DFT results

## hexagonal LiCuS (P6_3/mmc), under biaxial strain of +2% in the (0001) plane
GGA-PBE results
remark: without LO-TO splitting
maximum zone-center phonon frequency (no LO-TO splitting): 342 cm^-1

## tetragonal CaFe2P2 (I4/mmm)
r²SCAN results
remark: without LO-TO splitting
maximum zone-center phonon frequency (no LO-TO splitting): 425 cm^-1

## Co3Fe (Pm-3m)
GGA-PBE results
remark: without LO-TO splitting
maximum zone-center phonon frequency (no LO-TO splitting): 291 cm^-1

## VWCO (R3m)
PET-OMAD-S (machine-learned potential) results
remark: without LO-TO splitting
maximum zone-center phonon frequency (no LO-TO splitting): 768 cm^-1